Crystal & Symmetry & experiment & Functional & Static dielectric constant \\
\hline
takedaite (tricalcium borate) & - & - & r²SCAN & 10.2 \\
MgSiO3 & C2/m & MgSiO3 (phase not stated): static permittivity 6 (ceramic, at 1 MHz) & r²SCAN & 7.2 \\